r2SCAN+rVV10 predicts that MgZnHfO4 (P4122) has a volume per atom of 11.5 Å3/atom.
r2SCAN+D4 gives HgScIO6 (P-31c) a volume per atom of 13.1 Å3/atom.
r2SCAN predicts that the (103) Co<sub>5</sub>BeGa<sub>4</sub> surface (P4/mmm) has a specific surface energy of 1.84 J/m².
r2SCANh predicts that CuZn10InS12 (P31m) has a total magnetic moment per atom of 0.00 μB/atom.
r2SCAN predicts that the (10-1) Nb<sub>3</sub>V<sub>7</sub>O<sub>20</sub> surface (Cm) has a specific surface energy of 1.10 J/m².
r2SCAN gives a neutral O vacancy in K3BaTa2W2O12 (Pn-3m) (O-rich) a defect formation energy of 6.76 eV.
HSEsol gives Ca<sub>5</sub>Ag<sub>12</sub>CdTe<sub>12</sub> (C2/m) a calculated band gap in the presence of spin-orbit coupling of 0.94 eV, a mass per unit volume of 6.59 g/cm3 and a formation energy with respect to competing phases of 15 meV per atom.
r2SCAN+D4 gives BiV<sub>2</sub>Te<sub>3</sub>I (P3m1) a layer exfoliation energy of 13.1 meV/Å^2.